TiSn2SSe5 [P3m1] / LDA / calculated band gap: 0.23 eV
helium [P6_3/mmc] / HSE06+D3 / calculated band gap: 19.91 eV
Re3Pd5 [Cmmm] / HSE06 / near-Fermi-level density of states (DOS, window half-width ≈ 0.4 eV): 0.848 states/eV per atom
In2S3 [Cc], -3% uniaxial strain along [010] / PBEsol / CBM effective mass: 0.20 mₑ
ordered Mg0.4Zn0.6Se0.2S0.2Te0.6 [C222_1] / PBEsol+U (remark: doubtful) / orientationally averaged effective hole mass (harmonic average): 0.340 mₑ
MnVCl4I2 [C2/m] / HSE06 (remark: doubtful: it includes the strain energy of another functional's geometry) / formation enthalpy: -1.19 eV/atom
Y3InS6 [Cmc2_1] / HSE06 / calculated lowest direct bandgap: 3.197 eV
ZnCu2SiTe3S [Pc] / r2SCAN / orientationally averaged effective hole mass (harmonic average): 0.366 mₑ / median of the optical transition energies: 4.265 eV
WCo4Al [F-43m] / vdW-DF-cx / formation enthalpy: -0.09 eV/atom
Al5B2N5P2 [R3m] / rev-vdW-DF2 / atomic volume: 10.5 A^3/atom
Na2SnBrI3 [I4mm], under 1.5 GPa / GW (G0W0@r2SCAN) / calculated band gap: 1.40 eV
BaAuZn [Cmcm] / HSE12s+SOC / calculated band gap: 0.00 eV